Computed values

Si(001) 2x1 (rest of the surface covered with H), reaction GeCl3* + H* → GeCl2* + HCl(g) (elimination from an adsorbed fragment; the group's Cl leaves with the other site's H) at the two atoms of one dimer (Si-GeCl3 and Si-H), calculated in a cell of 2.36 square nanometers / HSE06-D3(BJ)//r²SCAN+rVV10 (remark: not checked against measurements; the path ends above the lowest product, and the step's own rise may be far lower; the path's product lies well above the lowest; the saddle may be that of another motion) / overall barrier (largest rise from any state to a later one, desorption included) 3.09 eV
gas-phase ligand exchange between GaF₃ and GeH₄ to form GaHF₂ and GeH₃F / PBE0-D3(BJ)//ωB97X-D3(BJ) (remark: not checked against measurements) / activation enthalpy at 298 K (from separated reactants, singlet path) 20.5 kJ/mol